DFT results

* wurtzite Al0.83Sc0.17N with In on 4.17% of the cation sites, stress-free, one quasi-random Al38Sc8In2N48 cell: r2SCAN+rVV10 effective coordination number of N 3.8, mean bond length of N 1.923 Å
* Zn/Ta co-doped rocksalt AlN with 8.33% Zn and 4.17% Ta on the cation sites, stress-free, one quasi-random Al42Zn4Ta2N48 cell: r2SCAN+rVV10 effective coordination number of N 5.9, mean bond length of N 2.036 Å